TiAgCuAl [P4mm] by DFT-HSE06 => near-Fermi-level density of states (DOS, window half-width ≈ 0.2 eV) 0.427 states/eV per atom, average Fermi velocity 6.341 10⁵ m/s
V8Mo4Cr [C2/m], (001) surface, 9.1 Å film by DFT-PBEsol => near-Fermi-level density of states (DOS, window half-width ≈ 0.2 eV) 1.081 states/eV per atom
NiAl (nickel monoaluminide) [#156] by DFT (LDA) => near-Fermi-level density of states (DOS, window half-width ≈ 0.2 eV) 0.581 states/eV per atom
Co5Pd [#164] by DFT-HSE06 (remark: doubtful: the run may have ended in a false, metastable or unconverged electronic or spin state) => near-Fermi-level density of states (DOS, window half-width ≈ 0.2 eV) 0.493 states/eV per atom, spin polarization ratio near the Fermi energy -55.23 %, largest local magnetic moment (spin contribution) 2.131 μB
Pd2Zn5, (100) film, about 13 Å thick by DFT-PBEsol => near-Fermi-level density of states (DOS, window half-width ≈ 0.2 eV) 0.369 states/eV per atom
LaCu2SnSb(110) [#129], slab thickness = 4.4 Å by DFT-PBEsol (remark: doubtful) => near-Fermi-level density of states (DOS, window half-width ≈ 0.2 eV) 0.489 states/eV per atom
Ba3Pd3Cu(001) [#12], slab thickness = 14.9 Å by DFT-PBEsol => near-Fermi-level density of states (DOS, window half-width ≈ 0.2 eV) 0.344 states/eV per atom
SrRhAuGa2(110) [#129], slab thickness = 4.4 Å by rev-vdW-DF2 => near-Fermi-level density of states (DOS, window half-width ≈ 0.2 eV) 0.589 states/eV per atom
MgRhCuSn [F-43m], (110) surface, 11.1 Å film by DFT-HSE06 => near-Fermi-level density of states (DOS, window half-width ≈ 0.2 eV) 0.323 states/eV per atom
ScZrRuCo(110) [#99], slab thickness = 9.0 Å by mBEEF => near-Fermi-level density of states (DOS, window half-width ≈ 0.2 eV) 0.632 states/eV per atom, spin polarization ratio near the Fermi energy -17.71 %
Fe2Pd8Sb [C2/m], (100) surface, 20.0 Å film by DFT-r2SCAN => near-Fermi-level density of states (DOS, window half-width ≈ 0.2 eV) 0.561 states/eV per atom, spin polarization ratio near the Fermi energy -42.55 %, largest local magnetic moment (spin contribution) 3.584 μB
Mg5Zn(10-10) [#155], slab thickness = 7.7 Å by DFT-PBEsol => near-Fermi-level density of states (DOS, window half-width ≈ 0.2 eV) 0.440 states/eV per atom
MnFeGe [#59] by DFT-PBEsol => near-Fermi-level density of states (DOS, window half-width ≈ 0.2 eV) 0.591 states/eV per atom, spin polarization ratio near the Fermi energy -43.50 %, G_H 54.17 GPa, Young's modulus (Voigt–Reuss–Hill average) 146.1 GPa, largest local magnetic moment (spin contribution) 2.713 μB, Poisson's ratio (Hill) 0.349
Y5AuCu4 [P4/mmm], (110) surface, 9.8 Å film by DFT-r2SCAN => near-Fermi-level density of states (DOS, window half-width ≈ 0.2 eV) 0.827 states/eV per atom
Ru2RhNi2Al5(110) [#99], slab thickness = 4.2 Å by DFT-HSE06 => near-Fermi-level density of states (DOS, window half-width ≈ 0.2 eV) 0.381 states/eV per atom
RhPt3 [R-3m], (11-20) surface, 12.4 Å film by DFT-r2SCAN => near-Fermi-level density of states (DOS, window half-width ≈ 0.2 eV) 1.700 states/eV per atom